When Ga4BPAs4 in Imm2 (biaxial ε∥ = +2%, (100) plane) is calculated with BLYP, the elastic strain energy is 7.653 meV/atom and the mean in-plane stress (negative in compression) is 2.594 GPa.

We ran SevenNet-0 (machine-learned potential) on CoPd2 in Immm (biaxial ε∥ = +0.75%, (001) plane) and found that its elastic strain energy is 1.151 meV/atom and its mean in-plane stress (negative in compression) is 1.712 GPa.

When Mg4SiGeO8 in F-43m ((001) plane strained biaxially by +1.5%, remaining dimensions unchanged) is calculated with r2SCAN (remark: doubtful: two programs disagree under PBEsol), the elastic strain energy is 5.300 meV/atom.

When NaCuSe in Cmme (biaxial ε∥ = +1%, (001) plane) is calculated with AM05, the elastic strain energy is 0.170 meV/atom and the mean in-plane stress (negative in compression) is 0.217 GPa.